Task: estimate the PBEsol result for cubic S<sub>2</sub>Ti.
Answer: unit-cell edge length a 9.616 Å

Task: estimate the PBEsol result for the (010) facet of intermetallic IrNi<sub>5</sub> (space group Amm2) (film 6.4 angstroms in thickness).
Answer: magnetic moment 0.66 Bohr magnetons per atom

Q: What does r2SCAN+D3(BJ) give for the (100) surface of V3Cu (space group Cmmm) (9.2 Å film)?
A: The work function φ is 3.83 eV.

Task: estimate the PBEsol result for a (10-10)-oriented slab of intermetallic Mg<sub>3</sub>Sc<sub>3</sub>Pd<sub>2</sub>Au (roughly 12 angstroms thick, using the ordered phase's crystallographic axes, outermost magnesium atoms replaced by calcium).
Answer: work function φ 3.28 eV

Q: What does LDA give for Ti<sub>5</sub>Ge<sub>3</sub> (titanium germanide) (space group P6<sub>3</sub>/mcm)?
A: The density of states within about 0.4 eV of the Fermi energy is 0.766 states/eV per atom.

Q: What does LDA give for nickel-site platinum (Pt<sub>Ni</sub>) (site 2 of 3) in intermetallic WNi<sub>7</sub> (space group P-6m2) (1/21 substitution) (remark: doubtful: it includes the strain energy of another functional's geometry)?
A: The substitutional energy is -0.07 eV.

Q: What does HSE06 give for the (010) facet of HgZnS<sub>2</sub> (mercury zinc sulfide) (space group Pna2<sub>1</sub>) (film 4.0 angstroms in thickness)?
A: The nearest-neighbor distance averaged over all atoms is 2.311 Å, the film thickness (nucleus to nucleus) is 2.506 Å and the shortest nearest-neighbor distance is 2.259 Å.

Q: What does HSE06 give for a neutral vacancy on the chlorine sublattice (V<sub>Cl</sub>) (1-fold site) in a sheet of AgAuCl<sub>4</sub> (silver gold chloride) (simulation box of 36 atoms)?
A: The electron affinity χ is 5.75 eV.

Task: estimate the optB88-vdW result for magnesium-site lead (Pb<sub>Mg</sub>) in intermetallic MgRu<sub>2</sub>Al<sub>3</sub> (space group P4/mmm) (1/9 substitution).
Answer: density of states within about 0.4 eV of the Fermi energy 0.266 states/eV per atom

Q: What does HSE06+D3 give for a 2D sheet of C<sub>2</sub>F<sub>6</sub>MgO<sub>6</sub>S<sub>2</sub> (space group R-3) (2-layer)?
A: The energy of cleavage is 0.09 J/m^2.

Task: estimate the LDA result for a (100)-oriented slab of intermetallic SrMg<sub>2</sub>Ag<sub>4</sub> (thickness: approx. 11 Å, indexing: ordered cell) (remark: doubtful).
Answer: density of states within about 0.2 eV of the Fermi energy 0.434 states/eV per atom

Q: What does optPBE-vdW give for the (100) facet of AlAsIn<sub>4</sub>P<sub>4</sub> (space group I-4m2) (film 4.1 angstroms in thickness)?
A: The electron affinity χ is 3.76 eV.

Q: What does PBEsol give for Sb substituting for Se in MgIn2Se4 (space group Fd-3m) (3.12% Sb)?
A: The total spin magnetic moment of the cell is 1 Bohr magnetons and the maximum local spin moment is 0.226 Bohr magnetons.

Q: What does PBEsol give for the (111) facet of Ti<sub>6</sub>Ga<sub>2</sub>C (titanium gallium carbide) (space group Fm-3m) (film 14.0 angstroms in thickness)?
A: The work function φ is 4.29 eV.

Task: estimate the PBEsol result for phosphorus-site tellurium (Te<sub>P</sub>) (site 2 of 2) in KNaMg<sub>2</sub>P<sub>2</sub> (potassium sodium magnesium phosphide) (space group P4mm) (1/8 substitution) (remark: doubtful: the moment doesn't fit the electron count, so bands are partly filled on this k-mesh).
Answer: total spin magnetic moment of the cell 0.777 Bohr magnetons and maximum local spin moment 0.017 Bohr magnetons

Q: What does optPBE-vdW give for the (010) surface of Mg2PtPd3 (space group Cmmm) (18.2 Å film)?
A: The theoretical electronic band gap is 0.00 eV.